1. TaF₅ on the CH₃-modified TaSi₂(10-12) slab (silicon termination, initial CH₃ surface density 6.5 per nm²), slab area 1.53 × 10⁻¹⁴ cm² per cell: rev-vdW-DF2 (remark: a rough estimate, and no saddle) energy barrier for the molecule to penetrate the adlayer, relative to the gas phase 0.59 eV
2. TaCl₅ on the CH₃-modified Al₃Ta(110) slab (aluminum termination, initial CH₃ surface density 7.2 per nm²), slab area 1.4 × 10⁻¹⁴ cm² per cell: optB88-vdW//rev-vdW-DF2 (remark: the layer has a lower arrangement that the search missed; a rough estimate, and no saddle; the path's top lies elsewhere) energy barrier for the molecule to penetrate the adlayer, relative to the gas phase 1.61 eV